Simulation summary

formula; space group; system; method; tensile surface stress averaged over directions [N/m]
Na4SnO4; P-1; (011) surface, ending in Na over NaO; DFT (r2SCAN); 0.1
(103)-oriented anti-Ruddlesden-Popper Ba4Sb2O surface; I4/mmm, No. 139; a half layer of Ba termination above Sb; r2SCAN+rVV10; 0.1
(010)-oriented InCuTeS surface; Cc, No. 9; Cu termination above S; r2SCAN+rVV10; 0.0
(001)-oriented NbSiP surface; P4/nmm, No. 129; P termination above Nb; DFT (r2SCAN); 1.1
Mg2CdTeSe2; Cmc21; (110) surface, ending in MgSe over CdTe; r2SCAN+rVV10; 0.4
NbIrSi; Pnma; (100) surface, ending in Nb over Ir; DFT (r2SCAN); -0.7
Ti2S3; C2/m; (010) surface, ending in TiS2 over Ti2S2; DFT (r2SCAN); 0.0
cobalt monophosphide (CoP); Pnma, No. 62; (001) surface plane, P termination above Co; DFT (r2SCAN); 2.4